4H-SiC (space group P63mc), interstitial Ni, 4H polytype, charge +1, spin 1/2, about Cs symmetry, nucleus: Si with 4 C at 1.85 to 1.89 Å, 3.79 Å from the atom with the most spin, mean of 2 alike; r2SCAN on HSE06 geometries; net spin on the atom (in its Voronoi cell) 0.010 electrons
diamond cubic silicon, substitutional iron impurity (FeSi), charge +1, spin 3/2, about Cs symmetry, nucleus: Si with 3 Si at 2.32 to 2.37 Å and 1 Fe at 2.39 Å, 2.39 Å from the atom with the most spin, mean of 2 alike; r2SCAN on HSE06 geometries (remark: not fully relaxed; another electronic state than HSE06's; may be spin-contaminated; sensitive to the k-mesh); net spin on the atom (in its Voronoi cell) -0.006 electrons
monoclinic HfO2 (space group P21/c), interstitial C, charge +1, spin 1/2, about C1 symmetry, nucleus: Hf with 7 O at 2.03 to 2.22 Å, 3.0 Å from the atom with the most spin; DD-PBE0 on HSE06 geometries; net spin on the atom (in its Voronoi cell) 0.014 electrons
alpha-quartz silica (space group P3_221), oxygen–oxygen defect pair (O_i–O_i), charge -1, spin 1/2, about C1 symmetry, nucleus: Si with 4 O at 1.61 to 1.62 Å, 2.92 Å from the atom with the most spin; PBEsol on HSE06 geometries; net spin on the atom (in its Voronoi cell) 0.001 electrons
bixbyite indium oxide (space group Ia-3), vacancy–titanium defect pair (VIn–TiIn), charge -1, spin 1/2, on the In site with 6 O at a mean 2.18 Å and the In site with 6 O at a mean 2.19 Å, about C1 symmetry, nucleus: In with 6 O at 2.13 to 2.23 Å, 4.7 Å from the atom with the most spin; PBEsol on HSE06 geometries (remark: this charge is never the stable one); net spin on the atom (in its Voronoi cell) 0.000 electrons
zincblende Si0.5Ge0.5 (space group F-43m), vacancy–vacancy defect pair (VSi–VGe), an ordered alloy, charge -1, spin 1/2, about C1 symmetry, nucleus: Si with 3 Ge at 2.40 to 2.51 Å, 5.75 Å from the atom with the most spin; r2SCAN on HSE06 geometries (remark: the ground state is unsure; sensitive to the k-mesh); net spin on the atom (in its Voronoi cell) -0.038 electrons
β-Si3N4 (space group P63/m), B on Si's site next to P on Si's site, charge -1, spin 1/2, about C1 symmetry, nucleus: Si with 4 N at 1.73 to 1.74 Å, 4.89 Å from the atom with the most spin; DD-PBE0 on HSE06 geometries (remark: this charge is never the stable one); net spin on the atom (in its Voronoi cell) 0.009 electrons